Computed values

V solute at the Cu(111)∥bcc-Ta(110) CSL interface, one solute atom per 0.78 nm², matched at 14:10 surface cells, rotated by 10.2°, Ta strained by 3.1% and -2.7% by PBEsol (remark: the same calculation in r2SCAN missed its lab check; an idealized interface, with no sites tried inside the Ta; the conductor would break within itself first) → Rice-Wang change in work of separation per solute atom, solute on the Ta fracture surface (negative if embrittling) 0.84 eV
W substituting for Ni at the Σ11 (113)[1-10] symmetric tilt grain boundary in fluorite NiSi2, one solute atom per 0.72 nm² by RPBE (remark: not checked against measurements; the cut leaves faces that lie above the crystal's plain ones) → change in ideal work of separation per segregant atom, Rice-Wang thermodynamic model, segregant remaining at its as-fractured site (negative if embrittling) 1.35 eV
MnP-type NiSi with Cu substituted on Ni sites at the (111) twin boundary, one solute atom per 1.14 nm² by r2SCAN (remark: not checked against measurements; the cut leaves faces that lie above the crystal's plain ones) → solute-induced change in the work of separation per solute atom in the Rice-Wang model, lowest-energy site on either fracture surface (negative = embrittling) -0.47 eV, solute-induced change in work of separation, with the solute at its most stable site on either fracture surface -0.07 J/m2, E_seg^FS (substitutional in bulk NiSi → lowest-energy site on either fracture surface, negative = bound) -1.01 eV
Al-site Ge at the [1-10] symmetric tilt Σ3 (111) grain boundary in CsCl-type NiAl, one solute atom per 0.57 nm² by RPBE (remark: not checked against measurements; the fracture surfaces are metastable) → solute-induced change in the work of separation per solute atom in the Rice-Wang model, lowest-energy site on either fracture surface (negative = embrittling) -0.99 eV